DFT results

crystal, symmetry, case, experimental value, method, remark, result
BaPbHf2O6, P4/mmm, -, -, r²SCAN, doubtful, hole effective mass (harmonic mean over directions) 1.543 m0
MgZnF4, I41/amd, -, -, GGA-PBE, doubtful, hole effective mass (harmonic mean over directions) 2.430 m0
3R-GaSe, -, -, "GaSe (phase not stated): hole mass = 0.5 m_e (density-of-states, approximate value, p-type, Hall constant)", r²SCAN+D3(BJ), -, hole effective mass (harmonic mean over directions) 0.314 m0
ZrSSe, C2/m, -, -, r²SCAN+rVV10, -, hole effective mass (harmonic mean over directions) 0.452 m0
vacancy-ordered double perovskite Cs2SnCl6, Fm-3m, -, -, optB88-vdW, doubtful, hole effective mass (harmonic mean over directions) 1.839 m0
Cs2BaPbCl6, P4/mmm, -, -, PBE+D3, -, hole effective mass (harmonic mean over directions) 0.367 m0
LiZnP, F-43m, -, -, mBJ, -, hole effective mass (harmonic mean over directions) 0.313 m0
In2GaP3, P3m1, "+1.5% uniaxial strain along [0001], other dimensions held", -, GLLB-SC, -, hole effective mass (harmonic mean over directions) 0.196 m0
Mg2CdWSe6, Imm2, -, -, optB88-vdW, doubtful: the gap is so narrow that the bands may be inverted, hole effective mass (harmonic mean over directions) 0.430 m0
α-WO3, P4/nmm, +1.5% uniaxial strain along [001], -, r²SCAN+rVV10, doubtful, hole effective mass (harmonic mean over directions) 1.642 m0
matlockite PbFCl, -, -, -, GGA-PBEsol, doubtful, hole effective mass (harmonic mean over directions) 0.942 m0
GaAsP2S6, R3, -, -, DFT-LDA, -, hole effective mass (harmonic mean over directions) 0.812 m0
ordered Mg0.2Zn0.8O, I-4m2, at 2.5 GPa, -, r²SCAN, -, hole effective mass (harmonic mean over directions) 0.784 m0
ordered Mg0.25Cd0.25Zn0.5O, Pm, "+1.6% biaxial strain in the (001) plane, other dimensions held", -, DFT-LDA, -, hole effective mass (harmonic mean over directions) 0.403 m0
MgTaNbO6, P4_2nm, -, -, GGA-PBEsol, -, hole effective mass (harmonic mean over directions) 1.969 m0
scheelite-type SrWO4, -, -1.5% biaxial strain in the (001) plane, -, r²SCAN, -, hole effective mass (harmonic mean over directions) 2.391 m0; strain energy 3.581 meV/atom; ⟨σ_∥⟩ (tension positive) -2.430 GPa
Pb2AlNbO6, P4/mmm, -, -, GGA-PBE, -, hole effective mass (harmonic mean over directions) 0.452 m0
Al8Se5S3, Pm, +2.4% biaxial strain in the (001) plane, -, PBE+D3, -, hole effective mass (harmonic mean over directions) 0.453 m0
Ga2AlN3, Immm, +0.5% uniaxial strain along [001], -, GGA-PBEsol, -, hole effective mass (harmonic mean over directions) 0.592 m0; strain energy 0.231 meV/atom; tension-positive uniaxial stress 2.104 GPa
ordered Sc0.5In0.125Al0.25Ga0.125N, P2/m, -1% uniaxial strain along [010], -, r²SCAN+rVV10, -, hole effective mass (harmonic mean over directions) 0.321 m0
As2Te3, C2/m, -, hole mass = 0.5 m_e, r²SCAN+rVV10, doubtful, hole effective mass (harmonic mean over directions) 0.175 m0
CaZn2P2, P-3m1, -0.75% biaxial strain in the (11-20) plane, -, GLLB-SC, -, hole effective mass (harmonic mean over directions) 0.258 m0
ordered Ga0.125Al0.875N, Cm, -, -, GGA-PBEsol, -, hole effective mass (harmonic mean over directions) 0.674 m0
SnSi5C6, Cm, -, -, GGA-PBE, -, hole effective mass (harmonic mean over directions) 0.541 m0
BiSbS3, C2, +1.2% biaxial strain in the (100) plane, -, PBE+D3(BJ), doubtful: it relaxed to a cell whose proportions differ from the given one's by over 8%, hole effective mass (harmonic mean over directions) 0.660 m0; strain energy 1.523 meV/atom; ⟨σ_∥⟩ (tension positive) 0.824 GPa
ScInGaBN4, P2/m, -, -, GGA-PBEsol, -, hole effective mass (harmonic mean over directions) 0.739 m0; polycrystalline shear modulus in the Voigt-Reuss-Hill approximation 48.56 GPa; VRH-averaged elastic modulus E 127.5 GPa
Sc2BN3, P63mc, -, -, BLYP, doubtful, hole effective mass (harmonic mean over directions) 4.756 m0
Zn2SnO4, Pbam, -, -, r²SCAN, doubtful, hole effective mass (harmonic mean over directions) 2.345 m0
BaAl2HfO6, P4/mmm, -, -, revPBE, -, hole effective mass (harmonic mean over directions) 2.251 m0
Nb2MnCoSb2, R3m, -, -, r²SCAN, -, hole effective mass (harmonic mean over directions) 0.606 m0
SiC, P-6m2, -, "SiC (α, hexagonal, P63mc): hole mass = 1 m_e", GGA-PBEsol, doubtful, hole effective mass (harmonic mean over directions) 0.719 m0
ordered Hf0.5Zr0.5O2, Pmmn, +0.8% uniaxial strain along [100], -, GGA-PBEsol, doubtful, hole effective mass (harmonic mean over directions) 1.171 m0